First-principles data

- the gas-phase reaction Al(CH3CH(CH3)O)(CH3)2 + Si(OCH3)(OSiH3)3 → Al(CH3CH(CH3)O)(CH3O)(CH3) + Si(CH3)(OSiH3)3, second reactant: a molecular model of a methoxy group; surface modeled: silica: transition-state theory with Eckart tunneling on PW6B95-D3(BJ)//ωB97X-D3(BJ) (remark: not checked against measurements) log10 of the high-pressure-limit rate constant (cm³ molecule⁻¹ s⁻¹) at 100 °C -21.3, log10 of the high-pressure-limit rate constant (cm³ molecule⁻¹ s⁻¹) at 200 °C -20.8, log10 of the high-pressure-limit rate constant (cm³ molecule⁻¹ s⁻¹) at 300 °C -20.4, log10 of the high-pressure-limit rate constant (cm³ molecule⁻¹ s⁻¹) at 400 °C -20.1
- gas-phase protolysis Mo(CH2CHCH2)Cp(CO)2 + N2H4 → Mo(CH2CHCH2)(NH2NH)(CO)2 + CpH: transition-state theory with Eckart tunneling on PW6B95-D3(BJ)//ωB97X-D3(BJ) (remark: the same calculation in ωB97M-V missed its lab check on rates) log10 of the high-pressure-limit rate constant (cm³ molecule⁻¹ s⁻¹) at 100 °C -35.4, log10 of the high-pressure-limit rate constant (cm³ molecule⁻¹ s⁻¹) at 200 °C -31.0, log10 of the high-pressure-limit rate constant (cm³ molecule⁻¹ s⁻¹) at 300 °C -28.2, log10 of the high-pressure-limit rate constant (cm³ molecule⁻¹ s⁻¹) at 400 °C -26.1
- gas-phase reaction Hf(CH3)2Cp2 + cyclo[NHSiH2NHSiH2] → Hf(cyclo[NSiH2NHSiH2])(CH3)Cp2 + CH4, second reactant: a molecular model of a silazane ring of two Si; surface modeled: silicon nitride: transition-state theory with Eckart tunneling on r2SCAN-D4//ωB97X-D3(BJ) (remark: not checked against measurements; a structure keeps a stray imaginary mode) log10 of the high-pressure-limit rate constant (cm³ molecule⁻¹ s⁻¹) at 100 °C -21.9, log10 of the high-pressure-limit rate constant (cm³ molecule⁻¹ s⁻¹) at 200 °C -20.9, log10 of the high-pressure-limit rate constant (cm³ molecule⁻¹ s⁻¹) at 300 °C -20.2, log10 of the high-pressure-limit rate constant (cm³ molecule⁻¹ s⁻¹) at 400 °C -19.7
- vapor-phase ligand metathesis of RhF6 with AlCl3 giving RhClF5 and AlCl2F: transition-state theory with Eckart tunneling on PBE0-D3(BJ)//ωB97X-D3(BJ) (remark: not checked against measurements; in ωB97M-V at 300 °C it's limited by collisions, so only an upper bound; a lower saddle may exist; overstated, as the saddle lies below the reactants; the pair may be trapped as a complex) log10 of the high-pressure-limit rate constant (cm³ molecule⁻¹ s⁻¹) at 100 °C -9.6, log10 of the high-pressure-limit rate constant (cm³ molecule⁻¹ s⁻¹) at 200 °C -9.6, log10 of the high-pressure-limit rate constant (cm³ molecule⁻¹ s⁻¹) at 300 °C -9.5, log10 of the high-pressure-limit rate constant (cm³ molecule⁻¹ s⁻¹) at 400 °C -9.5
- the gas-phase silylation MoH2Cp2 + SiH2Cl2 → MoH(SiHCl2)Cp2 + H2: transition-state theory with Eckart tunneling on ωB97M-V//ωB97X-D3(BJ) (remark: not checked against measurements) log10 of the high-pressure-limit rate constant (cm³ molecule⁻¹ s⁻¹) at 100 °C -36.8, log10 of the high-pressure-limit rate constant (cm³ molecule⁻¹ s⁻¹) at 200 °C -31.9, log10 of the high-pressure-limit rate constant (cm³ molecule⁻¹ s⁻¹) at 300 °C -28.7, log10 of the high-pressure-limit rate constant (cm³ molecule⁻¹ s⁻¹) at 400 °C -26.4
- gas-phase reaction HfCpCl3 + Si(OOH)(OSiH3)3 → Hf(OOSi(OSiH3)3)Cl3 + CpH, second reactant: a molecular model of a hydroperoxide; surface modeled: silica: transition-state theory with Eckart tunneling on PBE0-D3(BJ)//ωB97X-D3(BJ) (remark: not checked against measurements; another of the model's groups binds in the highest saddle, which may lie too low; part of the path wasn't followed, so the barrier may be higher) log10 of the high-pressure-limit rate constant (cm³ molecule⁻¹ s⁻¹) at 100 °C -23.5, log10 of the high-pressure-limit rate constant (cm³ molecule⁻¹ s⁻¹) at 200 °C -22.4, log10 of the high-pressure-limit rate constant (cm³ molecule⁻¹ s⁻¹) at 300 °C -21.7, log10 of the high-pressure-limit rate constant (cm³ molecule⁻¹ s⁻¹) at 400 °C -21.1
- gas-phase addition Ta((CH3)3CN)(N(CH3)2)3 + BH3 → TaH(BH2NC(CH3)3)(N(CH3)2)3: transition-state theory with Eckart tunneling on PBE0-D3(BJ)//ωB97X-D3(BJ) (remark: not checked against measurements; in ωB97M-V at 300 °C it's limited by collisions, so only an upper bound; part of the path wasn't followed, so the barrier may be higher; overstated, as the saddle lies below the reactants; may be far slower at low pressure; the pair may be trapped as a complex) log10 of the high-pressure-limit rate constant (cm³ molecule⁻¹ s⁻¹) at 100 °C -9.2, log10 of the high-pressure-limit rate constant (cm³ molecule⁻¹ s⁻¹) at 200 °C -9.2, log10 of the high-pressure-limit rate constant (cm³ molecule⁻¹ s⁻¹) at 300 °C -9.1, log10 of the high-pressure-limit rate constant (cm³ molecule⁻¹ s⁻¹) at 400 °C -9.1
- gas-phase reaction Ru(tmm)(CO)2 + Si(OH)(CH3)(OSiH3)2 → RuH(OSi(CH3)(OSiH3)2)(tmm)(CO)2, second reactant: a molecular model of a silanol beside a methyl; surface modeled: a low-k organosilicate; tmm: trimethylenemethane: transition-state theory with Eckart tunneling on ωB97M-V//ωB97X-D3(BJ) (remark: not checked against measurements; in ωB97M-V at 300 °C it's limited by the product's own Gibbs energy, so only an upper bound; the pair has a much lower bound form, so the molecule may stay on the site instead; a species has a lower, rearranged form; needs a change of spin, so may be far slower; a species is a high-lying triplet, not what would really form) log10 of the HPL rate coefficient (cm³ molecule⁻¹ s⁻¹) on the singlet PES at 100 °C -34.5, log10 of the HPL rate coefficient (cm³ molecule⁻¹ s⁻¹) on the singlet PES at 200 °C -30.4, log10 of the HPL rate coefficient (cm³ molecule⁻¹ s⁻¹) on the singlet PES at 300 °C -27.7, log10 of the HPL rate coefficient (cm³ molecule⁻¹ s⁻¹) on the singlet PES at 400 °C -25.7
- gas-phase reaction HfI4 + Si(OH)(OSiH3)3 → Hf(OH)I3 + SiI(OSiH3)3, second reactant: a molecular model of a lone silanol; surface modeled: silica: transition-state theory with Eckart tunneling on ωB97M-V//ωB97X-D3(BJ) (remark: not checked against measurements; another of the model's groups binds in the highest saddle, which may lie too low) log10 of the high-pressure-limit rate constant (cm³ molecule⁻¹ s⁻¹) at 100 °C -20.6, log10 of the high-pressure-limit rate constant (cm³ molecule⁻¹ s⁻¹) at 200 °C -20.0, log10 of the high-pressure-limit rate constant (cm³ molecule⁻¹ s⁻¹) at 300 °C -19.5, log10 of the high-pressure-limit rate constant (cm³ molecule⁻¹ s⁻¹) at 400 °C -19.2
- insertion reaction Si(CH$_3$)$_4$ + SiH$_2$ → CH$_3$SiH$_2$Si(CH$_3$)$_2$CH$_3$ in the gas phase: transition-state theory with Eckart tunneling on r2SCAN-D4//ωB97X-D3(BJ) (remark: the same calculation in ωB97M-V missed its lab check on rates; may be far slower at low pressure) log10 of the high-pressure-limit rate constant (cm³ molecule⁻¹ s⁻¹) at 100 °C -16.3, log10 of the high-pressure-limit rate constant (cm³ molecule⁻¹ s⁻¹) at 200 °C -15.7, log10 of the high-pressure-limit rate constant (cm³ molecule⁻¹ s⁻¹) at 300 °C -15.4, log10 of the high-pressure-limit rate constant (cm³ molecule⁻¹ s⁻¹) at 400 °C -15.1
- bimolecular gas-phase abstraction step OH + In(CH$_3$)$_3$ → H$_2$O + In(CH$_2$)(CH$_3$)$_2$: transition-state theory with Eckart tunneling on ωB97M-V//ωB97X-D3(BJ) (remark: in ωB97M-V at 300 °C it's limited by collisions, so only an upper bound; overstated, as the saddle lies below the reactants) log10 of the high-pressure-limit rate constant (cm³ molecule⁻¹ s⁻¹) at 100 °C -9.3, log10 of the high-pressure-limit rate constant (cm³ molecule⁻¹ s⁻¹) at 200 °C -9.2, log10 of the high-pressure-limit rate constant (cm³ molecule⁻¹ s⁻¹) at 300 °C -9.3, log10 of the high-pressure-limit rate constant (cm³ molecule⁻¹ s⁻¹) at 400 °C -9.5
- addition reaction MoOCl$_3$ + NH$_3$ → Mo(NH$_2$)(OH)Cl$_3$ in the gas phase: transition-state theory with Eckart tunneling on PW6B95-D3(BJ)//ωB97X-D3(BJ) (remark: not checked against measurements; may be far slower at low pressure; the pair may be trapped as a complex) log10 of the high-pressure-limit rate constant (cm³ molecule⁻¹ s⁻¹) at 100 °C -28.0, log10 of the high-pressure-limit rate constant (cm³ molecule⁻¹ s⁻¹) at 200 °C -25.3, log10 of the high-pressure-limit rate constant (cm³ molecule⁻¹ s⁻¹) at 300 °C -23.3, log10 of the high-pressure-limit rate constant (cm³ molecule⁻¹ s⁻¹) at 400 °C -21.9
- gas-phase abstraction Ir(acac)(CO)2 + H → Ir(CH3C(O)CHC(CH2)O)(CO)2 + H2, acac: acetylacetonate: transition-state theory with Eckart tunneling on PW6B95-D3(BJ)//ωB97X-D3(BJ) (remark: not checked against measurements) log10 of the high-pressure-limit rate constant (cm³ molecule⁻¹ s⁻¹) at 100 °C -13.1, log10 of the high-pressure-limit rate constant (cm³ molecule⁻¹ s⁻¹) at 200 °C -12.6, log10 of the high-pressure-limit rate constant (cm³ molecule⁻¹ s⁻¹) at 300 °C -12.2, log10 of the high-pressure-limit rate constant (cm³ molecule⁻¹ s⁻¹) at 400 °C -11.9
- the gas-phase silylation SiH2I2 + SiH4 → SiH3SiHI2 + H2: transition-state theory with Eckart tunneling on r2SCAN-D4//ωB97X-D3(BJ) (remark: not checked against measurements) log10 of the high-pressure-limit rate constant (cm³ molecule⁻¹ s⁻¹) at 100 °C -46.7, log10 of the high-pressure-limit rate constant (cm³ molecule⁻¹ s⁻¹) at 200 °C -39.7, log10 of the high-pressure-limit rate constant (cm³ molecule⁻¹ s⁻¹) at 300 °C -35.0, log10 of the high-pressure-limit rate constant (cm³ molecule⁻¹ s⁻¹) at 400 °C -31.6
- the gas-phase ligand exchange TaCl5 + SiH2I2 → TaCl4I + SiH2ClI: transition-state theory with Eckart tunneling on r2SCAN-D4//ωB97X-D3(BJ) (remark: not checked against measurements) log10 of the high-pressure-limit rate constant (cm³ molecule⁻¹ s⁻¹) at 100 °C -25.7, log10 of the high-pressure-limit rate constant (cm³ molecule⁻¹ s⁻¹) at 200 °C -23.5, log10 of the high-pressure-limit rate constant (cm³ molecule⁻¹ s⁻¹) at 300 °C -22.0, log10 of the high-pressure-limit rate constant (cm³ molecule⁻¹ s⁻¹) at 400 °C -21.0
- gas-phase oxidative addition of HCl to Pt(PF$_3$)$_3$ to form PtHCl(PF$_3$)$_3$: transition-state theory with Eckart tunneling on ωB97M-V//ωB97X-D3(BJ) (remark: this method missed its lab check on rates; may be far slower at low pressure) log10 of the high-pressure-limit rate constant (cm³ molecule⁻¹ s⁻¹) at 100 °C -21.2, log10 of the high-pressure-limit rate constant (cm³ molecule⁻¹ s⁻¹) at 200 °C -19.6, log10 of the high-pressure-limit rate constant (cm³ molecule⁻¹ s⁻¹) at 300 °C -18.5, log10 of the high-pressure-limit rate constant (cm³ molecule⁻¹ s⁻¹) at 400 °C -17.7